We ran optB86b-vdW on orthorhombic hafnium arsenide HfAs(001) surface in Cmcm (17.5 Å film) and found that its E_vac − EF is 3.55 eV.
When the (110) surface of YMnAu4 in P4/mmm (5.0 Å film) is calculated with DFT (r2SCAN), the E_vac − EF is 3.94 eV.
We ran BEEF-vdW on a thin film exposing the (010) face of ordered InP0.4Sb0.6 (about 9 Å thick (on the ordered crystal's own axes), with Ga for the outermost In) and found that its E_vac − EF is 4.75 eV.
When monoclinic intermetallic V5Mo7(100) surface in C2/m (19.4 Å film) is calculated with DFT (r2SCAN), the E_vac − EF is 4.63 eV.
When the (101) surface of Ru2IrSi3 in P4/mmm (11.2 Å film) is calculated with hybrid DFT (HSE06), the E_vac − EF is 4.67 eV.
When the (100) surface of HgGeSe in P21/m (15.7 Å film) is calculated with optB88-vdW, the E_vac − EF is 4.39 eV.
When tetragonal intermetallic ZrAg2In(110) surface in P4mm (9.0 Å film) is calculated with hybrid DFT (HSE06), the E_vac − EF is 4.00 eV.
We ran DFT-PBEsol on monoclinic intermetallic Pt4NiCu5(100) surface in C2/m (13.0 Å film) and found that its E_vac − EF is 5.04 eV.
When tetragonal intermetallic NiCu2Al3(110) surface in P4/mmm (10.4 Å film) is calculated with vdW-DF3-opt1, the E_vac − EF is 4.73 eV.
When the (100) surface of LaZnRhGe2 in I-4m2 (6.2 Å film) is calculated with BEEF-vdW, the E_vac − EF is 3.96 eV.
We ran hybrid DFT (HSE06) on cubic titanium indium nitride Ti6In2N(111) surface in Fm-3m (9.5 Å film) and found that its E_vac − EF is 4.61 eV.
When monoclinic cobalt hafnium silicide Co2Hf3Si4(110) surface in C2/m (7.1 Å film) is calculated with DFT-PBEsol, the E_vac − EF is 3.88 eV.
When a neutral Rh-on-Mn antisite in a sheet of RhMn3Te8 (36-atom cell) is calculated with DFT (r2SCAN), the E_vac − EF is 4.73 eV.
We ran r²SCAN+SOC on tetragonal intermetallic MoNi4(101) surface in I4/m (11.9 Å film) and found that its E_vac − EF is 4.75 eV.
When orthorhombic niobium nickel germanide NbNiGe(010) surface in Pnma (5.6 Å film) is calculated with DFT-PBEsol, the E_vac − EF is 4.67 eV.
When tetragonal intermetallic Ag3CuAl3(110) surface in I4mm (4.2 Å film) is calculated with DFT-PBEsol, the E_vac − EF is 4.37 eV.
When the (110) surface of Pt5Pd3 in P4/mmm (7.8 Å film) is calculated with hybrid DFT (HSE06), the E_vac − EF is 5.48 eV.
When cubic intermetallic WCrFeAl(110) surface in F-43m (6.2 Å film) is calculated with hybrid DFT (HSE06) (remark: doubtful), the E_vac − EF is 4.74 eV.
We ran hybrid DFT (HSE06) on the (101) surface of Ca5Ag4Zn in P4/mmm (10.7 Å film) and found that its E_vac − EF is 3.18 eV.
We ran r²SCAN+D4 on tetragonal intermetallic SrAu2ZnGa(100) surface in I-4m2 (6.4 Å film) and found that its E_vac − EF is 3.54 eV.
When tetragonal zirconium platinum silicide Zr2PtSi2(100) surface in P4/mbm (12.7 Å film) is calculated with DFT (LDA), the E_vac − EF is 3.84 eV.
When orthorhombic intermetallic SrZn3(100) surface in Pmmn (8.6 Å film) is calculated with HISS, the E_vac − EF is 3.32 eV.
We ran hybrid DFT (HSE06) on trigonal intermetallic Co2Pd3Ni(11-20) surface in P3m1 (6.6 Å film) and found that its E_vac − EF is 4.41 eV.
We ran DFT-PBEsol on the (110) surface of MoP in I41md (4.5 Å film) and found that its E_vac − EF is 4.95 eV.